crystal  space group  method  calculated lowest direct bandgap [eV]
C8H26Al2N4  P-1  HISS  5.745